compound, symmetry, system, functional, remark, "total dislocation energy per unit length, core plus elastic [eV/Å]"
InP, F-43m, "perfect screw dislocation, Burgers vector 1/2⟨110⟩, line along ⟨110⟩, core structure: glide set, reconstructed with a double period, dipole array with cores 20 Å apart", HSE06 on r²SCAN geometries, not checked against measurements, 0.689